{"formula": "Ti₂TaMnOs₄", "sg": "I4/mmm, no. 139", "xc": "DFT-r2SCAN", "maximum on-site magnetic moment [μ_B]": 3.57, "magnetic polarization J [T]": 0.37, "unsigned degree of spin polarisation at E_F [%]": 39, "E(lowest non-FM order) − E(FM) [meV per magnetic atom]": 118}
{"formula": "Ni₂MnGeO₆", "sg": "C2/m, no. 12", "xc": "r2SCAN+rVV10", "maximum on-site magnetic moment [μ_B]": 2.84, "magnetic polarization J [T]": 0.00, "E(lowest non-FM order) − E(FM) [meV per magnetic atom]": -10}
{"formula": "nickel cyanamide", "sg": "Pnnm, no. 58", "xc": "r2SCAN+rVV10", "maximum on-site magnetic moment [μ_B]": 1.53, "magnetic polarization J [T]": 0.00, "E(lowest non-FM order) − E(FM) [meV per magnetic atom]": -74.2}
{"formula": "Ti₂ClF₅", "sg": "Amm2, no. 38", "xc": "r2SCAN+rVV10", "maximum on-site magnetic moment [μ_B]": 0.69, "magnetic polarization J [T]": 0.18, "E(lowest non-FM order) − E(FM) [meV per magnetic atom]": 4}
{"formula": "CsTc₃Te₃", "sg": "Immm, no. 71", "xc": "r2SCAN+rVV10", "remark": "the magnetic order is undecided", "maximum on-site magnetic moment [μ_B]": 1.03, "magnetic polarization J [T]": 0.00, "unsigned degree of spin polarisation at E_F [%]": 0.0, "E(lowest non-FM order) − E(FM) [meV per magnetic atom]": -1}
{"formula": "Fe3GaO6", "sg": "Ima2", "xc": "r2SCAN+U", "maximum on-site magnetic moment [μ_B]": 3.96, "magnetic polarization J [T]": 1.07, "E(lowest non-FM order) − E(FM) [meV per magnetic atom]": -113}
{"formula": "manganotapiolite (manganese(II) tantalate)", "xc": "DFT-r2SCAN", "maximum on-site magnetic moment [μ_B]": 4.13, "magnetic polarization J [T]": 0.00, "E(lowest non-FM order) − E(FM) [meV per magnetic atom]": -9}
{"formula": "Eu₄PdPt₃", "sg": "Pm, no. 6", "xc": "DFT-r2SCAN", "maximum on-site magnetic moment [μ_B]": 6.73, "magnetic polarization J [T]": 1.66, "unsigned degree of spin polarisation at E_F [%]": 86, "E(lowest non-FM order) − E(FM) [meV per magnetic atom]": 14}
{"formula": "cobaltic fluoride", "sg": "Ccce, no. 68", "experiment": "CoF3 (rhombohedral VF3 type, R-3c): ordered moment = 4.4 μB (for Co, neutron diffraction)", "xc": "r2SCAN+U", "maximum on-site magnetic moment [μ_B]": 3.10, "magnetic polarization J [T]": 0.00, "E(lowest non-FM order) − E(FM) [meV per magnetic atom]": -151}
{"formula": "NaCuV₂Cl₆", "sg": "R3, no. 146", "xc": "r2SCAN+U", "maximum on-site magnetic moment [μ_B]": 2.48, "magnetic polarization J [T]": 0.00, "E(lowest non-FM order) − E(FM) [meV per magnetic atom]": -8}
{"formula": "UNiRuSi₂", "sg": "P4/nmm, no. 129", "xc": "DFT-r2SCAN", "maximum on-site magnetic moment [μ_B]": 2.21, "magnetic polarization J [T]": 0.00, "unsigned degree of spin polarisation at E_F [%]": 0.0, "E(lowest non-FM order) − E(FM) [meV per magnetic atom]": -37.6}
{"formula": "Cr₂TiO₆", "sg": "P4₂/mnm, no. 136", "xc": "r2SCAN+U", "maximum on-site magnetic moment [μ_B]": 1.88, "magnetic polarization J [T]": 0.53, "unsigned degree of spin polarisation at E_F [%]": 100, "E(lowest non-FM order) − E(FM) [meV per magnetic atom]": 52}
{"formula": "CoMnF₈", "sg": "P-1, no. 2", "xc": "DFT-r2SCAN", "maximum on-site magnetic moment [μ_B]": 2.32, "magnetic polarization J [T]": 0.59}
{"formula": "Mn14Ni8Si7", "sg": "Fm-3m", "xc": "r2SCAN+rVV10", "remark": "the magnetic order is undecided", "maximum on-site magnetic moment [μ_B]": 3.92, "magnetic polarization J [T]": 1.60, "unsigned degree of spin polarisation at E_F [%]": 2}
{"formula": "MnNi₂P₂", "sg": "I4/mmm, no. 139", "xc": "r2SCAN+rVV10", "maximum on-site magnetic moment [μ_B]": 4.19, "magnetic polarization J [T]": 0.00, "unsigned degree of spin polarisation at E_F [%]": 0.0, "E(lowest non-FM order) − E(FM) [meV per magnetic atom]": -8}
{"formula": "Ca₅Ni₂O₈", "sg": "Immm, no. 71", "xc": "DFT-r2SCAN", "maximum on-site magnetic moment [μ_B]": 1.66, "magnetic polarization J [T]": 0.00, "E(lowest non-FM order) − E(FM) [meV per magnetic atom]": -2}
{"formula": "Rb2Mn4O3F9", "sg": "R3", "xc": "r2SCAN+U", "maximum on-site magnetic moment [μ_B]": 3.29, "magnetic polarization J [T]": 0.66, "E(lowest non-FM order) − E(FM) [meV per magnetic atom]": 2}
{"formula": "MnClF₂", "sg": "P4/mmm, no. 123", "xc": "r2SCAN+rVV10", "maximum on-site magnetic moment [μ_B]": 3.35, "magnetic polarization J [T]": 0.68, "unsigned degree of spin polarisation at E_F [%]": 100, "E(lowest non-FM order) − E(FM) [meV per magnetic atom]": 107}
{"formula": "Fe₃Ni", "sg": "R-3m, no. 166", "xc": "DFT-r2SCAN", "maximum on-site magnetic moment [μ_B]": 2.86, "magnetic polarization J [T]": 2.29, "unsigned degree of spin polarisation at E_F [%]": 49, "E(lowest non-FM order) − E(FM) [meV per magnetic atom]": 161}
{"formula": "TiFeGe", "sg": "Pnma, no. 62", "xc": "DFT-r2SCAN", "maximum on-site magnetic moment [μ_B]": 2.49, "magnetic polarization J [T]": 0.55, "unsigned degree of spin polarisation at E_F [%]": 43, "E(lowest non-FM order) − E(FM) [meV per magnetic atom]": 44}
{"formula": "BaMn₂N₂", "sg": "P-3m1, no. 164", "xc": "r2SCAN+rVV10", "maximum on-site magnetic moment [μ_B]": 3.33, "magnetic polarization J [T]": 0.00, "unsigned degree of spin polarisation at E_F [%]": 0.0}
{"formula": "Ba₃MnPdO₅", "sg": "C2/c, no. 15", "xc": "DFT-HSE06", "maximum on-site magnetic moment [μ_B]": 3.24, "magnetic polarization J [T]": 0.00, "E(lowest non-FM order) − E(FM) [meV per magnetic atom]": 0.0}
{"formula": "Zn₂MnPI₃", "sg": "Pmm2, no. 25", "xc": "DFT-r2SCAN", "maximum on-site magnetic moment [μ_B]": 4.14, "magnetic polarization J [T]": 0.00, "E(lowest non-FM order) − E(FM) [meV per magnetic atom]": -69}
{"formula": "Cd3MnTe4", "sg": "Pmm2", "xc": "r2SCAN+rVV10", "maximum on-site magnetic moment [μ_B]": 4.36, "magnetic polarization J [T]": 0.00, "E(lowest non-FM order) − E(FM) [meV per magnetic atom]": -29}